At the HSE06 on r2SCAN geometries level, the 96 O atoms in a-InGaZnO₄ at a low density of 4.75 g/cm³ (pristine, quenched model 6) (remark: such values missed their lab check; a learned potential made the glass) shows an absolute oxygen-17 quadrupolar coupling C_Q averaged over all oxygen atoms of 4.48 MHz, a mean absolute ¹⁷O C_Q of the 70 OM3 sites (M = metal) of 5.15 MHz and a mean absolute ¹⁷O C_Q of the 26 OM4 sites (M = metal) of 2.68 MHz.